First-principles data

At the HSE06 on r2SCAN geometries level, an O atom (bonded to 1 Ga and 2 Zn; 3.26 Å from the defect) at an O vacancy holding one H (charge -1; as H on metal; the missing O was bonded to 1 In, 1 Ga and 1 Zn; nearest metals In at 2.0 Å, Zn at 2.0 Å, Ga at 2.0 Å, Ga at 3.0 Å and Zn at 3.7 Å) in reduced-density amorphous InGaZnO4 (ρ = 4.75 g cm⁻³) (remark: such values missed their lab check; a learned potential made the glass; it may ionize in a larger cell; metals trap two of the electrons, and in HSE06 such forms are almost never as stable as charge +1) shows a quadrupole coupling C_Q of ¹⁷O of 5.77 MHz.